First-principles data

- CoPtNi (space group I4mm): EAM (force field) bulk modulus 193 GPa
- corundum-type Rh2O3 (0001), 9.4 Å slab: RPBE CBM depth below vacuum 4.4 eV